Calculations on a F–P defect pair (FC–PC) in 4H-SiC in P63mc (4H polytype, charge 0, on the C site with 4 Si at 1.89 Å, atom: P with 4 Si at 2.15 to 2.27 Å, part of the defect) with DFT (r2SCAN) yield a Bader charge of P (ground state) of -1.96 e.